Simulation summary

[r2SCAN+rVV10 with HSE06 band edges] t-tellurium, Mo_i, dopant-favourable growth limit, μ_Mo − μ_Mo(elemental) = -0.92 eV (remark: an unsure finite-size correction; a lower state may be missing; not checked against measurements): formation energy in the +3 charge state with the Fermi level at the valence band maximum = 2.11 eV, formation energy in the +2 charge state with the Fermi level at the valence band maximum = 2.17 eV, formation energy in the +1 charge state with the Fermi level at the valence band maximum = 2.44 eV, formation energy in the 0 charge state with the Fermi level at the valence band maximum = 2.80 eV, formation energy in the -1 charge state with the Fermi level at the valence band maximum = 3.47 eV, formation energy in the -2 charge state with the Fermi level at the valence band maximum = 4.05 eV
[r2SCAN with HSE06 band edges] diamond (carbon), As_i, dopant-favourable growth limit, μ_As − μ_As(elemental) = 0 eV (remark: a lower state may be missing; not converged with the cell's size; not checked against measurements): formation energy in the +1 charge state with the Fermi level at the valence band maximum = 18.41 eV, energy of defect formation with the Fermi level at the gap centre = 21.06 eV
[r2SCAN with HSE06 band edges + a hydrogenic model with r2SCAN's band mass] α-gallium oxide (R-3c), Br_O, at the chemical-potential limit giving the lowest formation energy, Δμ(Br) = -1.25 eV, Δμ(O) = -3.34 eV (elemental references) (remark: not converged with the cell's size; not checked against measurements): formation energy in the 0 charge state with the Fermi level at the valence band maximum = 5.48 eV
[r2SCAN with HSE06 band edges] c-silicon, Cl_i, dopant-favourable growth limit, μ_Cl − μ_Cl(elemental) = -1.8 eV (remark: a lower state may be missing; not checked against measurements): formation energy in the +1 charge state with the Fermi level at the valence band maximum = 3.31 eV, energy of defect formation with the Fermi level at the gap centre = 3.89 eV